{"formula": "AuMnSe₄", "sg": "P2/m", "xc": "GGA-PBEsol", "a [Å]": 4.898, "lattice parameter b [Å]": 3.619, "unit-cell edge length c [Å]": 7.026, "lattice angle β of the conventional cell [°]": 91.60}
{"formula": "Mn₈TaZr₃", "sg": "Cm", "xc": "GGA-PBEsol", "a [Å]": 8.420, "lattice parameter b [Å]": 4.864, "unit-cell edge length c [Å]": 8.425}
{"formula": "SnHgS2", "sg": "P3m1", "case": "Br substituting for S (site 1 of 2), 1 in 18", "xc": "r²SCAN", "a [Å]": 3.675, "unit-cell edge length c [Å]": 9.804, "doped-site bond distance d_avg, averaged over the 3 nearest neighbours [Å]": 2.893, "per-atom volume change ΔV/V0 [%]": 2.109}
{"formula": "ZrTi6N7", "sg": "I4/mmm", "case": "Cl substituting for N (site 1 of 4), 7.14% Cl", "xc": "r²SCAN", "a [Å]": 3.018, "unit-cell edge length c [Å]": 32.73, "doped-site bond distance d_avg, averaged over the 6 nearest neighbours [Å]": 2.546, "per-atom volume change ΔV/V0 [%]": 7.252}
{"formula": "CoCuFeGe₂", "sg": "P2/c", "case": "Li substituting for Cu (Li_{Cu}), on 1 of 6 sublattice sites", "xc": "r²SCAN", "a [Å]": 3.881, "lattice parameter b [Å]": 6.591, "unit-cell edge length c [Å]": 4.901, "doped-site bond distance d_avg, averaged over the 12 nearest neighbours [Å]": 2.587, "per-atom volume change ΔV/V0 [%]": -0.042}
{"formula": "GeNi₃S₄", "sg": "I4̄2m", "xc": "GGA-PBEsol", "a [Å]": 5.063, "unit-cell edge length c [Å]": 10.19}
{"formula": "Ni2CuAl", "sg": "I4/mmm", "case": "Ge substituting for Al, 1 in 8", "xc": "r²SCAN", "a [Å]": 3.724, "unit-cell edge length c [Å]": 6.499, "doped-site bond distance d_avg, averaged over the 12 nearest neighbours [Å]": 2.521, "per-atom volume change ΔV/V0 [%]": 0.130}
{"formula": "Ag₃Cu₅", "sg": "Cmmm", "xc": "r²SCAN", "a [Å]": 7.513, "lattice parameter b [Å]": 7.687, "unit-cell edge length c [Å]": 3.800, "density [g/cc]": 9.706, "mean nearest-neighbour (NN) spacing [Å]": 2.642, "avg. distance from Ag to its 12 NNs [Å]": 2.696}
{"formula": "Bi₂PdZr₆", "sg": "P31m", "case": "Sn substituting for Bi (Sn_{Bi}), on 1 of 6 sublattice sites", "xc": "r²SCAN", "a [Å]": 7.956, "unit-cell edge length c [Å]": 3.716, "doped-site bond distance d_avg, averaged over the 9 nearest neighbours [Å]": 3.027, "per-atom volume change ΔV/V0 [%]": -0.476}
{"formula": "CoIr₆Ni", "sg": "C2/m", "xc": "r²SCAN", "a [Å]": 8.433, "lattice parameter b [Å]": 3.778, "unit-cell edge length c [Å]": 7.564}
{"formula": "HfTaSn2S8", "sg": "C2/m", "case": "Ge substituting for Sn, 1 in 4", "xc": "r²SCAN+D3(BJ)", "a [Å]": 24.29, "lattice parameter b [Å]": 3.540, "unit-cell edge length c [Å]": 6.152, "doped-site bond distance d_avg, averaged over the 6 nearest neighbours [Å]": 2.436, "per-atom volume change ΔV/V0 [%]": -1.993}
{"formula": "Al₂Ta", "sg": "Pnma", "xc": "r²SCAN", "a [Å]": 5.674, "lattice parameter b [Å]": 3.826, "unit-cell edge length c [Å]": 8.846}
{"formula": "Nb16FeCo15Si16", "sg": "I-43m", "xc": "r²SCAN", "a [Å]": 11.21}
{"formula": "Ag₃Al₅", "sg": "P4mm", "xc": "r²SCAN", "a [Å]": 2.875, "unit-cell edge length c [Å]": 15.76}
{"formula": "Ba₄FN₂", "sg": "R3̄m", "xc": "r²SCAN", "a [Å]": 3.990, "unit-cell edge length c [Å]": 43.02}
{"formula": "LaPd₄Se₂", "sg": "P4₂/mnm", "case": "K substituting for La (K_{La}), on 1 of 4 sublattice sites", "xc": "r²SCAN", "a [Å]": 7.887, "unit-cell edge length c [Å]": 4.139, "doped-site bond distance d_avg, averaged over the 18 nearest neighbours [Å]": 3.416, "per-atom volume change ΔV/V0 [%]": 0.564}
{"formula": "Al₅Mg₇Sr", "sg": "Cm", "xc": "r²SCAN", "a [Å]": 11.44, "lattice parameter b [Å]": 9.904, "unit-cell edge length c [Å]": 5.630}
{"formula": "MnPbSc", "sg": "P4/nmm", "xc": "r²SCAN", "a [Å]": 4.203, "unit-cell edge length c [Å]": 7.445, "density [g/cc]": 7.754, "mean nearest-neighbour (NN) spacing [Å]": 2.941, "avg. distance from Pb to its 9 NNs [Å]": 2.962}
{"formula": "AuNiTe₄", "sg": "P2/m", "xc": "r²SCAN", "a [Å]": 5.333, "lattice parameter b [Å]": 3.998, "unit-cell edge length c [Å]": 7.369}
{"formula": "Al₅NiRu₄", "sg": "P4/mmm", "xc": "r²SCAN", "a [Å]": 2.980, "unit-cell edge length c [Å]": 14.64}
{"formula": "AlGaPtSc", "case": "(110) surface slab, thickness: approx. 12 Å, indexing: ordered cell", "xc": "GGA-PBEsol", "a [Å]": 5.281, "lattice parameter b [Å]": 6.631, "mean nearest-neighbour (NN) spacing [Å]": 2.564, "thickness between the outermost atoms [Å]": 10.34}
{"formula": "Pd₄ScSn₂Y", "sg": "R3̄m", "xc": "r²SCAN", "a [Å]": 4.657, "unit-cell edge length c [Å]": 23.61, "density [g/cc]": 8.953, "mean nearest-neighbour (NN) spacing [Å]": 2.791, "shortest nearest-neighbor distance [Å]": 2.693}
{"formula": "Ag", "case": "Pt substitutional (Pt_{Ag}), x_Pt = 3.7%", "xc": "r²SCAN", "a [Å]": 4.099, "doped-site bond distance d_avg, averaged over the 12 nearest neighbours [Å]": 2.886, "per-atom volume change ΔV/V0 [%]": -0.436}
{"formula": "RbLiWO4", "sg": "I-4", "xc": "HSE", "a [Å]": 5.794, "unit-cell edge length c [Å]": 8.019, "density [g/cc]": 4.198, "mean nearest-neighbour (NN) spacing [Å]": 1.967, "shortest nearest-neighbor distance [Å]": 1.771}
{"formula": "La5AuSn2", "sg": "Pbam", "case": "As substituting for Sn, 1 in 8", "xc": "r²SCAN", "a [Å]": 8.354, "lattice parameter b [Å]": 12.95, "unit-cell edge length c [Å]": 4.846, "doped-site bond distance d_avg, averaged over the 9 nearest neighbours [Å]": 3.380, "per-atom volume change ΔV/V0 [%]": -1.370}
{"formula": "layered LiCrO2", "sg": "R-3m", "case": "F substituting for O, 1 in 14", "xc": "r²SCAN", "remark": "not the ground state", "a [Å]": 2.941, "unit-cell edge length c [Å]": 14.32, "doped-site bond distance d_avg, averaged over the 6 nearest neighbours [Å]": 2.154, "per-atom volume change ΔV/V0 [%]": 1.746}
{"formula": "Hf₅Te₄", "sg": "I4/m", "case": "Sc substituting for Hf (Sc_{Hf}) (13-fold site), on 1 of 15 sublattice sites", "xc": "r²SCAN", "a [Å]": 10.74, "unit-cell edge length c [Å]": 3.805, "doped-site bond distance d_avg, averaged over the 13 nearest neighbours [Å]": 3.277, "per-atom volume change ΔV/V0 [%]": 0.678}
{"formula": "FSeZn", "sg": "C2", "xc": "HSE", "a [Å]": 8.495, "lattice parameter b [Å]": 6.556, "unit-cell edge length c [Å]": 6.083, "density [g/cc]": 3.962, "mean nearest-neighbour (NN) spacing [Å]": 2.082, "lattice angle β of the conventional cell [°]": 126.1}
{"formula": "SSe₃Zn₄", "sg": "Amm2", "case": "Cd substituting for Zn (Cd_{Zn}) (next to 4 Se), on 1 of 16 sublattice sites", "xc": "r²SCAN", "a [Å]": 3.977, "lattice parameter b [Å]": 7.960, "unit-cell edge length c [Å]": 11.25, "doped-site bond distance d_avg, averaged over the 4 nearest neighbours [Å]": 2.590, "per-atom volume change ΔV/V0 [%]": 1.574}
{"formula": "Sc3PdAg3O8", "sg": "C2/m", "xc": "r²SCAN", "a [Å]": 10.95, "lattice parameter b [Å]": 6.285, "unit-cell edge length c [Å]": 7.522}
{"formula": "Ge₄PbSe₂Te₃", "sg": "Cm", "xc": "r²SCAN", "a [Å]": 7.779, "lattice parameter b [Å]": 4.160, "unit-cell edge length c [Å]": 17.18, "density [g/cc]": 6.241, "mean nearest-neighbour (NN) spacing [Å]": 2.746, "avg. distance from Se to its 3 NNs [Å]": 2.701}
{"formula": "AlInS₂", "sg": "I4/mcm", "xc": "r²SCAN", "a [Å]": 7.906, "unit-cell edge length c [Å]": 5.841, "density [g/cc]": 3.747, "mean nearest-neighbour (NN) spacing [Å]": 2.423, "shortest nearest-neighbor distance [Å]": 2.257}